With HSE, we obtain for Ru₇Co₃ (P6̄m2, #187) an average DOS within approximately ±0.4 eV of the Fermi level of 0.636 states/eV per atom, a degree of spin polarisation around EF of -1.20 % and a maximum spin magnetic moment on a single atom of 2.275 μ_B.
With r²SCAN, we obtain for a substitutional barium impurity at the strontium site (next to 12 Al, 3 Ca and 1 Sr) in Sr₃CaAl₈ (R3m, #160) (1 of 12 replaced) an average DOS within approximately ±0.4 eV of the Fermi level of 0.503 states/eV per atom.
With GGA-PBEsol, we obtain for a substitutional nickel impurity at the platinum site (site 3 of 3) in Pt₅P₂ (C2/c, #15) (x_Ni = 10%) an average DOS within approximately ±0.4 eV of the Fermi level of 0.450 states/eV per atom.
With HSE, we obtain for a neutral oxygen vacancy in La₆In₂NO (Fm3̄m, #225) (40-atom supercell) an average DOS within approximately ±0.4 eV of the Fermi level of 0.468 states/eV per atom.
With optB88-vdW, we obtain for a substitutional chromium impurity at the platinum site in L10 CoPt (P4/mmm, #123) (x_Cr = 25%) an average DOS within approximately ±0.4 eV of the Fermi level of 1.603 states/eV per atom, a degree of spin polarisation around EF of -11.59 %, a total spin magnetic moment of the cell of 8.652 μ_B and a maximum spin magnetic moment on a single atom of 2.125 μ_B.
With HSE, we obtain for neutral bismuth on the copper site (3-fold site) in Cu₄BiP₁₀ (R3m, #160) (30-atom supercell) an average DOS within approximately ±0.4 eV of the Fermi level of 0.184 states/eV per atom.
Calculations on a substitutional zirconium impurity at the tantalum site in rock-salt tantalum monocarbide (Fm3̄m, #225) (1 of 27 replaced) with GGA-PBEsol yield an average DOS within approximately ±0.4 eV of the Fermi level of 0.306 states/eV per atom.
Calculations on Ta substituting for Zr in ZrIn2Ga (P4/mmm) (1 in 8) with OFR2 yield an average DOS within approximately ±0.4 eV of the Fermi level of 0.424 states/eV per atom.
With HSEsol, we obtain for a neutral V-on-Mo antisite in TaVMoC2 (R3m) (35-atom cell) an average DOS within approximately ±0.4 eV of the Fermi level of 0.473 states/eV per atom.
Calculations on Ni3S4 (I41/amd) with r²SCAN yield an average DOS within approximately ±0.4 eV of the Fermi level of 0.586 states/eV per atom.
Calculations on CaLaCo₄ (F4̄3m, #216) with HSE (remark: doubtful: the run may have ended in a false, metastable or unconverged electronic or spin state) yield an average DOS within approximately ±0.4 eV of the Fermi level of 0.637 states/eV per atom, a degree of spin polarisation around EF of -66.35 % and a maximum spin magnetic moment on a single atom of 1.563 μ_B.
Calculations on a substitutional niobium impurity at the titanium site in Ti₃Pt (Pm3̄n, #223) (1 of 24 replaced) with GGA-PBEsol yield an average DOS within approximately ±0.4 eV of the Fermi level of 1.149 states/eV per atom.
With HSE, we obtain for a neutral La vacancy (site 1 of 3) in La3Ti4O12 (Amm2) (38-atom cell) an average DOS within approximately ±0.4 eV of the Fermi level of 0.325 states/eV per atom.
Calculations on WNi₄ (C2/m, #12) with r²SCAN+rVV10 yield an average DOS within approximately ±0.4 eV of the Fermi level of 1.118 states/eV per atom, a degree of spin polarisation around EF of -53.10 % and a maximum spin magnetic moment on a single atom of 0.816 μ_B.
With GGA-PBEsol, we obtain for URhAl (P6̄2m, #189) an average DOS within approximately ±0.4 eV of the Fermi level of 1.725 states/eV per atom, a degree of spin polarisation around EF of 51.11 % and a maximum spin magnetic moment on a single atom of 1.554 μ_B. Experimentally, it has an ordered moment of 0.94 μB (ZrNiAl type, for U, polarized neutron diffraction).
Calculations on a neutral nitrogen vacancy (site 6 of 6) in Hf₆ZrCN₆ (R3m, #160) (42-atom supercell) with HISS yield an average DOS within approximately ±0.4 eV of the Fermi level of 0.236 states/eV per atom.